Simulation summary

At the r2SCAN level, Os diffusion via vacancies in Hf (space group P6_3/mmc) (occupying the Hf lattice site, associated with a missing Hf atom) shows a magnetic moment of Os at the transition state of 0 μ_B, a transition-state relaxation volume of -15.1 Å3 and a closest Os-Hf contact in the saddle-point configuration of 2.51 Å.